First-principles data

- iridium (100) surface, bare before adsorption, with 3.4 × 10¹⁴ I atoms/cm² adsorbed, reaction I(g) → I(surface), A = 1.18 nm² per surface cell: RPBE//r2SCAN+rVV10 (remark: r2SCAN+rVV10 missed its lab check) average reaction energy from zero to this coverage -2.67 eV
- rearranged bare-surface C54-TiSi2(001) with 11.5 I atoms per nm² adsorbed, reaction HI(g) → I(surface) + 1/2 H2(g), A = 1.57 nm² per surface cell: RPBE//r2SCAN+rVV10 (remark: not checked against measurements; a rebuilt layer, which a real surface needn't reach) average reaction energy from zero to this coverage -0.69 eV
- rearranged form of α-cristobalite SiO2(101) with NH2, after adsorbing 1.2 HF per nm², reaction HF(g) → HF(surface, split or whole), 1.63 nm² cell: rev-vdW-DF2//r2SCAN+rVV10 (remark: not checked against measurements; the surface is metastable, as it has a lower form) average reaction energy from zero to this coverage -1.07 eV, average reaction energy from 0.6 per nm² to this coverage -1.06 eV
- H-terminated 4H-SiC(000-1) (one H per top C) with 3.1 H per nm² replaced by I, reaction H(surface) + 1/2 I2(g) → I(surface) + 1/2 H2(g), A = 0.98 nm² per surface cell: RPBE//r2SCAN+rVV10 (remark: r2SCAN+rVV10 missed its lab check on metals; on the hexagonally stacked one of this polytype's two terraces) average reaction energy from zero to this coverage 0.69 eV